GaAlN2 [Pmn21] was studied in HSE06 hybrid DFT, where its computed band gap equals 4.41 eV.
Within MACE-MPA-0 (machine-learned potential), monoclinic ordered Si0.5Ge0.5 [Pm] (ε_[001] = -1%, uniaxial) is found to have a lowest optical phonon at the zone centre (negative if imaginary) of 78.11 cm⁻¹.